Simulation summary

| Crystal | Case | Theory | Remark | Result |
|---|---|---|---|---|
| an O vacancy holding one H in amorphous In-Si oxide (In:Si = 14:1) | Fermi level at the conduction band minimum, against ½O2 and ½H2 | HSE | a learned potential made the glass; not checked against measurements; some of its traps are shallow in r2SCAN, and may ionise in a larger cell; at some sites another trap is over 1 eV lower | σ(E<sub>f</sub>) over sites, q = -1 1.07 eV |
| oxygen vacancy in amorphous In–Hf–Zn–O (In:Hf:Zn = 3:1:2) | Fermi level at the conduction band minimum, against ½O2 | HISS | a learned potential made the glass; not checked against measurements | σ(E<sub>f</sub>) over sites, q = +2 0.69 eV |